DFT results

compound & system & theory & remark & gain of s electrons in the atom's sphere (relative to the same atom without the defect) \\
\hline
amorphous In-Ga-Zn oxide (In:Ga:Zn = 1:2:1) & In atom (with a share of the trapped electrons; neighbours O at 2.19, 2.25, 2.25, 2.28 and 2.31 Å; nearest metal Ga at 2.76 Å; 1.67 Å from the defect) at an O vacancy (charge 0; the missing O was bonded to 1 In, 2 Ga and 1 Zn; nearest metals Ga at 1.6 Å, In at 1.7 Å, Ga at 2.5 Å, Zn at 2.6 Å and In at 3.8 Å) & r2SCAN & a learned potential made the glass & 0.08 \\
non-crystalline Ga-Zn oxide of metal composition Ga:Zn = 5:1 & Zn atom (with a share of the trapped electrons; neighbours O at 2.03, 2.03 and 2.04 Å; nearest metal Ga at 2.40 Å; 2.83 Å from the defect) at interstitial H (charge -1; as a hydroxyl; nearest metals Ga at 2.4 Å, Ga at 2.6 Å, Ga at 2.6 Å, Ga at 2.8 Å and Zn at 2.8 Å) & r2SCAN & a learned potential made the glass; it may ionize in a larger cell; metals trap two of the electrons, and in HSE06 such forms are almost never as stable as charge +1; includes a lasting rearrangement of the glass & 0.10 \\
amorphous InGaZnO4 of low density (5.24 g/cm³) & In atom (with a share of the trapped electrons; neighbours O at 2.08, 2.15 and 2.33 Å; nearest metal Zn at 2.64 Å; 1.46 Å from the defect) at an O vacancy holding one H (charge -1; as H on metal; the missing O was bonded to 1 In, 1 Ga and 1 Zn; nearest metals In at 1.5 Å, Ga at 1.7 Å, Zn at 1.9 Å, Zn at 3.4 Å and Zn at 3.4 Å) & r2SCAN & a learned potential made the glass; metals trap two of the electrons, and in HSE06 such forms are almost never as stable as charge +1 & 0.17 \\
amorphous In-Ga oxide (In:Ga = 1:2) & Ga atom (with a share of the trapped electrons; neighbours O at 1.84, 1.84 and 1.94 Å; nearest metal In at 2.70 Å; 3.44 Å from the defect) at interstitial H (charge -1; as a hydroxyl; nearest metals In at 2.6 Å, In at 2.8 Å, Ga at 2.9 Å, Ga at 3.0 Å and Ga at 3.4 Å) & r2SCAN & a learned potential made the glass; metals trap two of the electrons, and in HSE06 such forms are almost never as stable as charge +1 & 0.06 \\